Simulation summary

We ran PW91 on the (110) surface of Lu2Si2O7 (C2/m) (5.3 Å film) and found that its ionization potential is 6.3 eV. We ran HSE06@PBE on a sheet of Sb2Te3 and found that its ionization potential is 5.2 eV.